Calculated properties

ZnAg2SiTe4 (101) (space group I-42m, tetragonal) by r2SCAN meta-GGA → surface energy 0.3 J/m2